Calculated properties

* RhAl₃ in P4₂/mnm, Vac(Al)⁰ center (8-fold site), 32-atom cell, Rh-rich growth conditions: r²SCAN defect formation energy 0.95 eV
* Sc₅Se₈ in C2/m, Se(Sc)⁰ center (site 2 of 3), 26-atom cell, Se-rich growth conditions: r²SCAN defect formation energy 0.49 eV
* In3GaAs4 in P3m1, neutral In vacancy (site 2 of 3), 32-atom cell, from the pure elements: HSE06 (remark: doubtful: it includes the strain energy of another functional's geometry) defect formation energy 4.21 eV
* Ti₈C₄N₃O in R-3m, Vac(Ti)⁰ center (next to 3 C, 2 N and 1 O), pure-element reservoirs, 32-atom supercell: LDA (remark: doubtful: it includes the strain energy of another functional's geometry) defect formation energy 5.95 eV
* Sc2Ir2O7 in Fd-3m, neutral O vacancy (next to 4 Sc), 44-atom cell, from the pure elements: HSE06 (remark: doubtful: it includes the strain energy of another functional's geometry) defect formation energy 3.40 eV
* NiTl₂PbO₆ in C2, Vac(O)⁰ center (site 2 of 3), pure-element reservoirs, 30-atom supercell: GGA-PBEsol (remark: doubtful: the cell isn't fully relaxed) defect formation energy 1.82 eV
* K₂SrCr₂O₈ in R-3m, Vac(O)⁰ center (2-fold site), pure-element reservoirs, 52-atom supercell: GGA-PBEsol (remark: doubtful: the cell's symmetry or starting geometry may have kept it from a lower structure) defect formation energy 4.11 eV
* Nb₃N₂ in R-3c, Vac(N)⁰ center, 40-atom cell, Nb-rich growth conditions: GGA-PBEsol defect formation energy -0.13 eV
* HgZnTe₂ in Pna2₁, Vac(Te)⁰ center (site 1 of 2), pure-element reservoirs, 32-atom supercell: PET-MAD-S 1.6 (machine-learned potential) defect formation energy 2.05 eV
* Hf₂Ta₂C₃N in Pmmm, Vac(Ta)⁰ center, pure-element reservoirs, 32-atom supercell: GGA-PBEsol defect formation energy 4.43 eV
* Nb₁₀Si₆C in P-31m, Vac(Nb)⁰ center (site 3 of 3), pure-element reservoirs, 34-atom supercell: r²SCAN defect formation energy 3.77 eV
* TiPtS3Se in Cm, neutral Ti-on-Pt antisite, 36-atom cell, from the pure elements: PET-MAD-S 1.6 (machine-learned potential) (remark: doubtful: it includes the strain energy of another functional's geometry) defect formation energy -3.09 eV
* ZnIr₂Sn₂ in P-3m1, Cᵢ⁰ center, pure-element reservoirs, 30-atom supercell: r²SCAN+SOC (remark: doubtful: it includes the strain energy of another functional's geometry) defect formation energy 2.82 eV
* ZrTi₂SnS₈ in P2/m, Vac(S)⁰ center (site 3 of 4), pure-element reservoirs, 24-atom supercell: r²SCAN+D3(BJ) defect formation energy 2.15 eV
* Ca₂BN in C2/m, Caᵢ⁰ center, pure-element reservoirs, 24-atom supercell: r²SCAN defect formation energy 3.27 eV
* TiNi₂Si₂ in I4/mmm, Cᵢ⁰ center, pure-element reservoirs, 25-atom supercell: GGA-PBEsol defect formation energy 1.83 eV